First-principles data

SbSn3 (Pmmm) was studied in r²SCAN, where its volume equals 28.7 Å³ per atom. Within PBE+D3(BJ), ordered Si0.5Ge0.5NF (Cmmm) (external pressure of 3 GPa) is found to have a volume of 9.9 Å³ per atom. Within MACE-MPA-0 (machine-learned potential), N6Ta5W (C2/m) is found to have a volume of 10.7 Å³ per atom. AlGaNSb (R3m) was studied in GGA-PBEsol, where its volume equals 18.3 Å³ per atom.